Simulation summary

Within DFT-r2SCAN, Ga$_2$Zn$_2$Ca$_2$Sr in R-3m is found to have a CIE L* of 82, an a* value of -3, a b* of 13 and a chroma in the CIE L*a*b* colour space of 13.
Ni$_4$TiGe in C2/m was studied in DFT-r2SCAN, where its CIE L* equals 76, its a* value equals 3, its b* equals -8 and its chroma in the CIE L*a*b* colour space equals 9.
Within DFT-r2SCAN, Zr5Ni2Rh in I4/mcm is found to have a CIE L* of 79, an a* value of 2, a b* of 2 and a chroma in the CIE L*a*b* colour space of 3.
Within DFT-r2SCAN, SnPd$_2$Ca in R-3m is found to have a CIE L* of 74, an a* value of -2, a b* of 9 and a chroma in the CIE L*a*b* colour space of 9.
Within DFT-r2SCAN, Zr$_2$CBi in R3m is found to have a CIE L* of 75, an a* value of 2, a b* of 4 and a chroma in the CIE L*a*b* colour space of 4.
Within r2SCAN+rVV10, AlLa$_2$SrO in P4/mmm is found to have a CIE L* of 79, an a* value of 1, a b* of 4 and a chroma in the CIE L*a*b* colour space of 4.
Al$_{12}$Ca in I4/mmm was studied in DFT-r2SCAN, where its CIE L* equals 94, its a* value equals 0.00, its b* equals 0.00 and its chroma in the CIE L*a*b* colour space equals 0.00.
Within DFT-r2SCAN, In$_2$Cu$_2$PdNiTi$_2$ in P-4m2 is found to have a CIE L* of 71, an a* value of -2, a b* of 0.00 and a chroma in the CIE L*a*b* colour space of 2.
Sn$_2$Pt$_9$Ta in P4/mmm was studied in DFT-r2SCAN, where its CIE L* equals 81, its a* value equals -1, its b* equals 0.00 and its chroma in the CIE L*a*b* colour space equals 1.
Within r2SCAN+rVV10, IrNi$_2$Te$_6$ in C2/m is found to have a CIE L* of 81, an a* value of 0.00, a b* of 6 and a chroma in the CIE L*a*b* colour space of 6.
AgNi$_3$Y$_2$Ge$_4$ in P-4m2 was studied in DFT-r2SCAN, where its CIE L* equals 73, its a* value equals 4, its b* equals 0.00 and its chroma in the CIE L*a*b* colour space equals 4.
Nb$_{10}$Ge$_6$B in P-31m was studied in DFT-r2SCAN, where its CIE L* equals 77, its a* value equals 4, its b* equals 4 and its chroma in the CIE L*a*b* colour space equals 5.
AcLiSi in P6$_3$/mmc was studied in DFT-r2SCAN, where its CIE L* equals 72, its a* value equals 4, its b* equals 10 and its chroma in the CIE L*a*b* colour space equals 11.
Sn$_5$Ca$_3$ in Cmcm was studied in DFT-r2SCAN, where its CIE L* equals 84, its a* value equals -2, its b* equals 4 and its chroma in the CIE L*a*b* colour space equals 4.
Within DFT-r2SCAN, GaMnNbC in P-3m1 is found to have a CIE L* of 76, an a* value of -1, a b* of 2 and a chroma in the CIE L*a*b* colour space of 2.
GaAu$_2$BaGe in P4/nmm was studied in DFT-r2SCAN, where its CIE L* equals 83, its a* value equals -3, its b* equals 1 and its chroma in the CIE L*a*b* colour space equals 3.